Relaxed structures from a DFT study of interstitial C near the interface of SiO2 on 4H-SiC(1-100)

They can include metastable forms and reference structures, such as a clean host or a free molecule. Learned potentials proposed many of the starting structures, and made any amorphous part.

A periodic cell (C161H8O138Si224, charge -2), relaxed in HSE06:
531
Lattice="12.3112 10.0772 0 -12.3112 10.0772 0 -0.1149 0.7693 25.09" pbc="T T T"
Si 4.5 5.291 0.142
C 4.581 7.208 0.125
Si -4.695 5.173 0.198
C -4.553 7.077 0.205
C 7.753 7.08 0.198
C -7.71 7.197 0.166
C 1.474 7.192 0.234
H -9.282 10.031 0.187
H 3.02 10.046 0.183
Si -4.695 15.249 0.198
Si 4.516 15.363 0.192
Si 1.457 5.298 0.312
Si 1.464 15.373 0.343
C 1.483 17.263 0.254
Si -1.575 5.152 0.365
C -1.578 7.044 0.375
Si -1.582 15.226 0.394
C -1.578 17.118 0.387
Si 6.141 7.786 1.026
C -6.28 14.656 0.998
Si 3.013 2.791 1.122
C -3.168 4.549 1.136
Si -9.261 7.765 1.147
Si -6.151 7.774 1.067
Si 3.041 7.772 1.125
Si -6.228 12.774 1.137
Si 6.087 12.781 1.144
Si 3.016 12.868 1.144
C 6.066 14.665 1.058
Si -0.028 2.648 1.171
Si -3.132 2.703 1.234
C -0.026 4.538 1.179
C 3.013 4.687 1.167
Si -3.104 7.763 1.211
Si -0.042 7.767 1.193
Si 9.203 7.758 1.221
C -9.275 9.633 1.21
C -0.085 9.644 1.213
C 3.031 9.64 1.203
C -6.149 9.655 1.175
C -3.124 9.656 1.201
C 6.155 9.672 1.151
C 9.183 9.659 1.188
Si -0.03 12.733 1.191
C -3.178 14.63 1.162
C -0.023 14.617 1.204
C 3.027 14.761 1.199
Si -0.039 17.836 1.208
C -0.085 19.716 1.21
Si -3.136 12.786 1.256
C 1.52 2.09 2.033
Si -7.726 10.285 2.034
Si 4.585 10.288 2.027
C -7.774 12.184 2.001
C 4.544 12.188 2.011
C -1.578 2.082 2.079
Si -10.82 10.272 2.057
Si -4.653 10.272 2.106
Si -1.596 10.272 2.119
Si 1.492 10.279 2.06
Si 7.655 10.295 2.082
Si 10.712 10.261 2.117
C -4.692 12.162 2.073
C -1.579 12.161 2.098
C 1.521 12.17 2.05
C 7.623 12.185 2.06
Si 6.046 5.226 2.799
C 6.101 7.13 2.791
Si -6.203 5.22 2.885
Si -3.138 5.214 2.925
Si 3.014 5.258 2.935
C -6.162 7.119 2.86
C -0.039 7.104 2.945
C 3.029 7.146 2.906
C 3.054 17.219 2.928
Si -0.045 5.202 2.953
C -3.108 7.11 2.955
Si -3.169 15.307 2.983
Si -0.044 15.278 2.986
Si 3.04 15.333 2.965
C -3.126 17.203 2.973
C -0.026 17.178 2.953
Si 7.601 7.805 3.75
C -4.781 14.665 3.699
Si -1.582 2.696 3.844
Si 1.501 2.706 3.82
C -4.67 4.596 3.805
C -1.595 4.589 3.818
C 1.49 4.597 3.836
C 4.542 4.611 3.781
Si -4.649 7.738 3.821
Si -1.571 7.735 3.846
Si -7.708 7.754 3.792
Si 1.499 7.751 3.826
Si 4.582 7.758 3.771
C -10.815 9.636 3.83
C -7.72 9.643 3.81
C 1.492 9.639 3.832
C 4.585 9.649 3.803
C 7.653 9.676 3.814
Si -7.756 12.797 3.795
Si -4.686 12.798 3.835
Si 1.506 12.793 3.839
Si 4.567 12.795 3.807
Si 7.65 12.781 3.833
C -1.6 14.661 3.844
C 4.587 14.684 3.811
Si 1.51 17.822 3.841
C -4.647 9.623 3.857
C -1.58 9.623 3.869
C 10.731 9.619 3.862
Si -1.581 12.793 3.868
C 1.517 14.68 3.858
Si -1.563 17.803 3.875
Si -0.04 0.177 4.734
C -0.037 2.079 4.71
Si -9.269 10.262 4.705
Si -6.193 10.267 4.714
Si -3.114 10.268 4.746
Si -0.036 10.267 4.739
Si 3.043 10.267 4.706
Si 6.117 10.277 4.707
C 9.193 12.148 4.716
C -9.278 12.159 4.697
C -6.218 12.155 4.684
C -3.129 12.164 4.733
C -0.033 12.161 4.731
C 3.043 12.164 4.709
C 6.105 12.17 4.69
Si 9.192 10.225 4.765
Si -4.961 15.462 5.382
C 7.443 7.265 5.45
Si -4.645 5.222 5.591
Si -1.585 5.218 5.599
Si 1.476 5.221 5.613
Si 4.51 5.232 5.57
C -7.695 7.125 5.576
C -4.637 7.116 5.594
C -1.571 7.109 5.612
C 1.488 7.114 5.603
C 4.53 7.13 5.558
Si -1.542 15.301 5.636
Si 1.553 15.309 5.639
Si 4.611 15.305 5.592
C -1.462 17.197 5.613
C 1.548 17.203 5.618
C -3.448 15.518 6.157
Si 6.056 7.808 6.446
Si -6.192 12.792 6.443
C -6.295 14.665 6.426
Si -3.179 17.395 6.433
Si -0.046 2.692 6.486
C -3.107 4.585 6.483
C -0.06 4.586 6.496
C 3.004 4.59 6.488
Si -9.234 7.743 6.487
Si -6.168 7.744 6.475
Si -3.102 7.743 6.494
Si -0.037 7.732 6.502
Si 3.028 7.746 6.475
C -9.258 9.633 6.484
C -6.177 9.628 6.482
C -3.089 9.629 6.516
C -0.02 9.609 6.503
C 3.039 9.635 6.482
C 9.197 9.562 6.496
C 6.099 9.677 6.484
Si -9.277 12.78 6.469
Si -0.018 12.8 6.507
Si 3.051 12.791 6.482
Si 6.131 12.776 6.464
Si 9.207 12.763 6.49
C 0.066 14.677 6.516
C 3.1 14.678 6.504
C 6.138 14.667 6.468
Si -0.003 17.829 6.513
C -0.019 19.715 6.508
Si -3.03 12.706 6.551
C -2.681 14.438 6.786
Si 7.695 10.227 7.347
C -4.652 12.148 7.345
C -7.724 12.153 7.319
C 4.59 12.167 7.334
C -1.565 2.066 7.392
C 1.495 2.077 7.356
Si -1.531 10.234 7.419
Si 10.714 10.216 7.372
Si -10.805 10.262 7.378
Si -7.718 10.262 7.353
Si -4.64 10.263 7.372
Si 1.509 10.263 7.379
Si 4.58 10.28 7.357
C -1.494 12.091 7.447
C 7.664 12.144 7.351
C 1.516 12.151 7.37
C -6.153 7.113 8.245
C 6.156 7.127 8.212
Si -6.156 15.314 8.181
Si 6.137 15.297 8.234
Si -3.095 5.218 8.258
Si -0.048 5.215 8.277
Si 3.057 5.219 8.27
C -3.092 7.112 8.27
C -0.034 7.107 8.289
C 3.063 7.114 8.262
Si -0.019 15.294 8.3
Si 3.076 15.296 8.29
C -3.053 17.158 8.339
C -0.012 17.194 8.304
C 3.081 17.192 8.276
Si -3 15.261 8.361
Si 1.494 2.692 9.119
C -4.643 4.586 9.096
C 1.494 4.582 9.143
C 4.626 4.597 9.142
Si -7.675 7.729 9.141
Si -4.625 7.744 9.149
Si 1.52 7.735 9.148
Si 4.638 7.726 9.122
Si 7.71 7.729 9.128
C -7.703 9.612 9.12
C -4.619 9.627 9.145
C 4.601 9.612 9.117
C 7.691 9.619 9.135
Si -7.705 12.786 9.064
Si -4.631 12.788 9.104
Si 1.505 12.771 9.137
Si 4.605 12.781 9.082
Si 7.673 12.771 9.109
C -4.639 14.664 9.079
Si -1.554 2.695 9.172
C -1.578 4.593 9.208
Si -1.572 7.732 9.19
C -10.796 9.626 9.158
C -1.54 9.611 9.195
C 1.51 9.62 9.159
C 10.771 9.632 9.177
Si -1.524 12.786 9.211
C 1.526 14.659 9.173
C 4.63 14.669 9.176
Si -1.56 17.819 9.198
Si 1.529 17.813 9.158
C -1.493 14.666 9.34
C -9.247 12.121 9.9
C -6.191 12.142 9.944
C 3.071 12.116 9.919
Si -9.239 10.224 10.001
Si 3.072 10.22 10.005
Si -6.171 10.264 9.984
Si -3.081 10.271 10.042
Si 6.145 10.251 9.975
Si 9.226 10.258 10.029
C 6.122 12.138 9.953
C 9.203 12.145 10.013
C -3.102 12.152 10.02
C -0.005 2.092 10.101
Si -0.007 10.261 10.092
C 0.017 12.158 10.135
Si -0.015 20.341 10.074
Si -4.648 5.225 10.837
Si -4.643 15.306 10.824
Si 1.491 5.228 10.904
Si 4.664 5.215 10.949
C -7.627 7.109 10.93
C -4.617 7.127 10.935
C 1.526 7.117 10.927
C 4.676 7.108 10.914
C 7.69 7.126 10.932
Si 1.506 15.305 10.933
C 1.542 17.197 10.942
Si -1.585 5.243 11.011
C -1.591 7.135 10.997
Si 4.667 15.292 10.98
C -1.568 17.223 11.029
Si -1.543 15.329 11.081
Si -9.263 12.773 11.591
Si 3.053 12.769 11.611
C 3.047 4.582 11.724
C 6.15 9.671 11.747
Si -6.229 12.75 11.688
Si 6.084 12.743 11.699
C -3.179 4.554 11.777
Si 3.124 7.687 11.758
Si -6.121 7.803 11.824
Si -0.02 7.751 11.806
Si 6.19 7.796 11.813
C -9.221 9.564 11.789
C 3.087 9.559 11.789
C -6.159 9.676 11.753
C -3.077 9.69 11.835
C 9.232 9.689 11.829
Si -3.088 12.765 11.785
Si 9.22 12.752 11.777
C -6.092 14.62 11.834
C -3.174 14.645 11.796
C 3.061 14.657 11.756
Si -0.005 17.835 11.824
Si 3.13 17.767 11.773
Si -0.002 2.743 11.909
C -0.035 4.639 11.919
Si -3.125 7.813 11.868
C -0.005 9.614 11.891
Si 0.013 12.825 11.941
C 6.225 14.618 11.852
Si -3.123 17.886 11.865
C -0.002 19.701 11.882
C 0.002 14.721 11.989
C 1.629 2.049 12.639
Si -7.705 10.28 12.636
Si 4.608 10.269 12.636
C -7.783 12.168 12.573
C -4.697 12.197 12.624
C 4.535 12.159 12.585
C 7.618 12.191 12.626
C -1.564 2.08 12.702
Si -10.728 10.222 12.675
Si 1.586 10.214 12.684
Si -4.65 10.333 12.657
Si 7.661 10.325 12.651
C 1.637 12.119 12.663
C -1.562 12.159 12.714
Si -1.537 10.289 12.785
Si 10.772 10.285 12.775
O -3.599 4.932 13.133
O -3.621 15.013 13.146
O 3.289 6.916 13.214
O 3.317 16.995 13.229
O -0.065 7.091 13.307
O -0.008 17.186 13.335
Si 2.996 5.327 13.423
O -5.913 7.506 13.457
O 6.385 7.505 13.451
O -3.329 7.564 13.503
Si -5.162 14.517 13.495
Si 7.172 14.512 13.505
Si 3.024 15.406 13.455
O -3.337 17.643 13.502
Si 0.092 5.495 13.599
Si 0.141 15.592 13.647
H -1.634 2.471 13.725
H -1.64 12.546 13.739
O 2.135 2.521 13.922
O 2.149 12.592 13.943
O -5.002 12.906 13.862
O 7.333 12.903 13.867
H -7.664 9.835 14.045
H 4.645 9.819 14.042
Si 3.789 12.845 14.115
Si -8.538 12.854 14.101
O 1.573 5.239 14.174
O -10.573 9.727 14.214
O -4.69 9.73 14.176
O 1.744 9.714 14.22
O 7.614 9.728 14.172
O 1.618 15.332 14.237
O 4.003 4.4 14.309
Si -4.642 8.105 14.322
Si 7.658 8.101 14.314
O 4.037 14.467 14.326
O -1.48 9.831 14.365
O 10.826 9.832 14.358
O -5.651 5.111 14.849
O -0.912 5.084 14.799
O -5.697 15.185 14.832
O -0.877 15.199 14.841
O -8.107 12.168 15.475
O 4.215 12.155 15.488
O 2.805 7.744 15.743
Si 1.776 9.004 15.661
O 2.795 17.828 15.742
Si 1.768 19.089 15.653
O -4.64 7.835 15.919
O 7.655 7.833 15.913
Si -1.111 9.425 15.889
Si -1.124 19.495 15.881
O 0.25 8.539 15.968
O 0.244 18.62 15.963
O -1.292 3.099 16.45
Si -0.971 4.682 16.359
O -7.233 6.411 16.441
Si -0.942 14.776 16.393
Si -6.196 15.235 16.358
Si 6.114 15.241 16.361
O 5.091 6.412 16.466
O -1.264 13.191 16.465
O -2.34 8.697 16.615
O -2.349 18.755 16.602
O -10.015 10.105 16.74
O 2.304 10.098 16.748
Si -8.318 7.53 16.82
Si 3.999 7.528 16.829
O -0.784 10.711 16.792
O 11.504 10.7 16.795
Si -8.107 12.919 16.905
Si 4.218 12.912 16.915
O -6.825 13.873 16.962
O 5.5 13.867 16.954
O 2.954 3.846 17.101
O 0.451 4.925 17.133
O -2.182 5.447 17.087
O -7.676 9.026 17.082
O 4.641 9.022 17.092
O 2.975 13.923 17.119
O -2.153 15.536 17.126
Si -3.794 8.363 17.233
Si 8.506 8.357 17.223
O 0.476 15.009 17.176
O -4.857 15.331 17.208
O -4.889 5.288 17.252
Si -0.622 2.037 17.466
Si -0.599 12.121 17.475
O 0.926 2.424 17.717
Si 3.611 10.149 17.713
Si -8.707 10.152 17.704
O 0.949 12.5 17.733
Si 1.53 3.922 17.835
O -8.115 11.647 17.915
O 4.207 11.643 17.927
Si 1.555 13.997 17.862
Si -3.513 5.539 18.001
O -4.53 9.64 17.967
O 7.786 9.643 17.957
Si -3.51 15.611 17.998
O 3.258 7.112 18.213
O 3.267 17.189 18.212
O -3.624 7.147 18.329
O -3.653 17.218 18.32
O -1.291 2.147 18.924
O -1.271 12.224 18.931
O -3.441 4.372 19.143
O -3.45 14.446 19.142
O -9.109 9.604 19.176
O 3.206 9.602 19.185
O 1.8 4.337 19.369
O 1.833 14.398 19.399
Si -8.974 8.027 19.548
Si -4.306 10.211 19.504
Si 8.009 10.209 19.496
Si 3.338 8.023 19.551
O -2.735 9.807 19.641
O 9.577 9.797 19.641
O -4.439 11.872 19.782
O 7.874 11.872 19.774
O -7.5 7.78 20.147
O 4.814 7.768 20.14
O -0.619 8.189 20.346
Si -3.772 13.339 20.312
Si 8.538 13.338 20.309
O -0.614 18.26 20.357
Si -1.05 2.176 20.524
O 2.078 7.633 20.454
O -5.315 9.325 20.47
O 6.996 9.324 20.457
Si -1.041 12.257 20.533
O 2.08 17.713 20.452
Si -1.648 9.393 20.757
Si -1.644 19.465 20.758
Si 1.187 4.357 20.864
Si 1.206 14.428 20.888
O 0.169 3.112 20.999
O 0.387 5.765 21.038
O 11.522 10.741 21.043
O 0.181 13.186 21.017
O 0.403 15.835 21.048
O -2.427 2.804 21.086
Si 0.609 7.371 21.064
Si -6.216 8.079 21.076
Si 6.097 8.08 21.068
O -0.791 10.742 21.053
O -2.421 12.886 21.084
Si 0.617 17.443 21.072
O -5.392 6.689 21.25
O 6.924 6.694 21.254
O -4.54 14.277 21.427
O 7.767 14.275 21.426
O 2.403 4.151 21.941
O -2.635 8.977 21.955
O 9.687 8.978 21.962
O 2.42 14.231 21.97
Si -4.525 5.658 22.17
Si -4.513 15.739 22.168
O -3.086 6.438 22.349
O -3.073 16.516 22.34
O -6.845 8.355 22.528
O 5.46 8.377 22.512
O 0.618 7.92 22.567
O 0.633 17.985 22.577
Si -2.946 7.896 23.082
O -9.385 8.985 23.139
O 2.911 9.012 23.11
Si -2.933 17.968 23.085
Si 2.705 4.518 23.491
Si 2.725 14.596 23.521
Si -7.848 8.937 23.633
Si 4.449 8.961 23.606
O 4.045 5.442 23.722
O -5.003 5.477 23.718
Si 1.388 8.814 23.652
O -11.562 10.304 23.701
O 0.74 10.319 23.699
O 4.958 10.519 23.73
O -4.985 15.553 23.713
Si 1.398 18.875 23.669
O -7.342 10.494 23.751
O 4.074 15.506 23.77
O 1.416 5.423 23.902
O -4.319 8.238 23.917
O 8.001 8.235 23.912
O -4.666 10.982 23.885
O -1.831 10.958 23.918
O 7.638 10.994 23.871
O 10.483 10.951 23.906
O 1.44 15.505 23.93
H -1.641 5.513 24.042
O -1.674 8.12 24.06
H -1.641 15.586 24.07
O -1.665 18.188 24.069
Si -0.343 1.036 24.589
O 2.838 3.275 24.561
Si -0.345 11.127 24.595
Si -6.143 11.194 24.577
Si 6.159 11.215 24.56
Si -3.249 11.297 24.636
Si 9.061 11.289 24.62
O 2.844 13.348 24.585
O 5.946 12.822 24.749
O -0.105 2.653 24.78
O -0.106 12.741 24.796
O -6.365 12.799 24.752
O -3.237 12.914 24.841
O 9.078 12.911 24.823
